When the Cd_Pt defect in fluorite-type PtIn2 (substituted fraction x = 1/8) is calculated with GGA-PBEsol, the density of states within about 0.4 eV of the Fermi energy is 0.404 states/eV per atom.
When the Ca_Sr defect in Sr2Pt3Ga4Sn (#115) (substituted fraction x = 1/8) is calculated with r²SCAN+SOC, the density of states within about 0.4 eV of the Fermi energy is 0.433 states/eV per atom.
When a neutral Sn vacancy in Nb2CuSn (P4/mmm) (32-atom cell) is calculated with r²SCAN+SOC, the density of states within about 0.4 eV of the Fermi energy is 0.546 states/eV per atom.
When the Ge_Sn defect (site 2 of 4) in ordered SnS1.5Te0.5 (#6) (substituted fraction x = 1/8) is calculated with HSE06+D3(BJ), the density of states within about 0.4 eV of the Fermi energy is 0.118 states/eV per atom.